cubic Y3Al3V2O12 (Ia-3d); the filling of voids (a learned potential's choice of filling); moles of Li atoms taken up per mole of host formula units: 0.5